Calculated properties

Compound  Space group  System  Theory  Remark  Result
4H-SiC  -  vacancy-vacancy pair (V_Si–V_Si)  HSE06 hybrid DFT  v_Si–v_Si(0) can rearrange into a lower defect; shallow levels aren't counted  maximum stable defect charge q 0 e
diamond cubic Si  Fd-3m  C on Si's site next to interstitial Co  HSE06 hybrid DFT  shallow levels aren't counted  maximum stable defect charge q 1 e; q_min (most negative stable charge) 0 e
monoclinic HfO2  -  S-S pair (S_O–S_O)  HSE06 hybrid DFT  the host may rearrange around S_O–S_O(+8); S_O–S_O(+8) may not be converged; a level of S_O–S_O may be missing; shallow levels aren't counted  maximum stable defect charge q 8 e
monoclinic ZrO2  P21/c  Sr on Zr's site  HSE06 hybrid DFT  the host may rearrange around Sr_Zr(+2); shallow levels aren't counted  maximum stable defect charge q 2 e